Q: What does MACE-MPA-0+D3(BJ) (machine-learned potential) give for a freestanding sheet of S1 Se1 Sn1 in No. 1 (1L nanosheet)?
A: The cleaving energy is 0.37 J m-2.

Task: estimate the PBE+D3(BJ) result for a freestanding sheet of YCl3 (yttrium(III) chloride) in No. 12 (1L nanosheet).
Answer: cleaving energy 0.16 J m-2

Task: estimate the LDA result for a freestanding sheet of H1 Si1 in No. 164 (2-layer).
Answer: cleaving energy 0.15 J m-2

Task: estimate the r2SCAN+D3(BJ) result for a sheet of La2GeBr2 in R-3m (1 layer).
Answer: cleaving energy 0.20 J m-2

Q: What does PBE+D3(BJ) give for a freestanding sheet of In2 S1 Se1 in No. 160 (1L nanosheet)?
A: The cleaving energy is 0.30 J m-2.

Q: What does PBE+D3(BJ) give for a freestanding sheet of S3 Se5 Sn4 in No. 8 (3-layer)?
A: The cleaving energy is 0.39 J m-2.

Q: What does PET-OMAD-S+D3(BJ) (machine-learned potential) give for a freestanding sheet of Al2 S1 Se1 in No. 186 (3-layer)?
A: The cleaving energy is 0.44 J m-2.

Task: estimate the rev-vdW-DF2 result for a freestanding sheet of Cl4 Fe1 Mn1 in No. 12 (1L nanosheet).
Answer: cleaving energy 0.22 J m-2

Task: estimate the PBE+D3(BJ) result for a freestanding sheet of delta-gallium(II) selenide in No. 186 (2-layer).
Answer: cleaving energy 0.30 J m-2

Task: estimate the PBE+D3(BJ) result for a freestanding sheet of F1 Sb1 Se2 Sr1 in No. 129 (1L nanosheet).
Answer: cleaving energy 0.63 J m-2

Q: What does PBE+D3(BJ) give for a freestanding sheet of Hf3 Se8 Ti1 in No. 12 (2-layer)?
A: The cleaving energy is 0.47 J m-2.

Task: estimate the rev-vdW-DF2 result for a sheet of GeBi2Te4 in R-3m (2 layers).
Answer: cleaving energy 0.33 J m-2

Task: estimate the CHGNet 0.3.0+D3(BJ) (machine-learned potential) result for a freestanding sheet of Mo1 O4 W1 in No. 8 (1L nanosheet).
Answer: cleaving energy 0.40 J m-2

Task: estimate the rev-vdW-DF2 result for a sheet of Ge2SbAlS5 in P3m1 (1 layer).
Answer: cleaving energy 0.36 J m-2

Q: What does r2SCAN+D3(BJ) give for a freestanding sheet of S3 Se1 Sn2 in No. 12 (2-layer)?
A: The cleaving energy is 0.30 J m-2.

Q: What does PBE+D3(BJ) give for a sheet of CdGeBr6 in R3 (3 layers)?
A: The cleaving energy is 0.21 J m-2.

Task: estimate the MACE-MPA-0+D3(BJ) (machine-learned potential) result for a freestanding sheet of Mo1 S1 Se1 in No. 8 (2-layer).
Answer: cleaving energy 0.56 J m-2

Q: What does PBE+D3(BJ) give for a freestanding sheet of 2H-tantalum(IV) sulfide in No. 194 (2-layer)?
A: The cleaving energy is 0.59 J m-2.

Task: estimate the PET-OMAD-S+D3(BJ) (machine-learned potential) result for a freestanding sheet of monoclinic indium(II) selenide (2-layer).
Answer: cleaving energy 0.85 J m-2

Task: estimate the LDA result for a freestanding sheet of In2 Se1 Te1 in No. 156 (2-layer).
Answer: cleaving energy 0.17 J m-2

Q: What does PBE+D3(BJ) give for a freestanding sheet of CdCl2 (cadmium(II) chloride) in No. 166 (5-layer)?
A: The cleaving energy is 0.20 J m-2.

Task: estimate the PET-OMat-S+D3(BJ) (machine-learned potential) result for a sheet of 3R-MoSe2 in R3m (5 layers).
Answer: cleaving energy 0.56 J m-2

Task: estimate the PBE+D3(BJ) result for a freestanding sheet of I1 P1 Ti1 in No. 156 (4-layer).
Answer: cleaving energy 0.71 J m-2

Task: estimate the rev-vdW-DF2 result for a freestanding sheet of 1T'-molybdenum(IV) telluride (1L nanosheet).
Answer: cleaving energy 0.35 J m-2

Task: estimate the PBE+D3(BJ) result for a sheet of SnCuO2 in P4mm (3 layers) (remark: doubtful).
Answer: cleaving energy 0.44 J m-2

Task: estimate the PET-OMAD-S+D3(BJ) (machine-learned potential) result for a sheet of HfSn2Se6 in C2/m (2 layers).
Answer: cleaving energy 0.62 J m-2

Q: What does PBE+D3(BJ) give for a freestanding sheet of Ga1 In1 S2 in No. 160 (4-layer)?
A: The cleaving energy is 0.32 J m-2.

Task: estimate the PBE+D3(BJ) result for a freestanding sheet of Hf1 I2 N2 Zr1 in No. 160 (1L nanosheet).
Answer: cleaving energy 0.36 J m-2

Q: What does rev-vdW-DF2 give for a sheet of ZrSSe in C2/m (2 layers)?
A: The cleaving energy is 0.33 J m-2.

Q: What does rVV10 give for a freestanding sheet of GeSb2Te4 (GST-124) in No. 160 (2-layer)?
A: The cleaving energy is 0.50 J m-2.

Q: What does PBE+D3(BJ) give for a freestanding sheet of Cl1 P1 Zr1 in No. 156 (3-layer)?
A: The cleaving energy is 0.41 J m-2.

Task: estimate the vdW-DF-C09 result for a freestanding sheet of Al2 Ge2 S5 in No. 164 (1L nanosheet).
Answer: cleaving energy 0.43 J m-2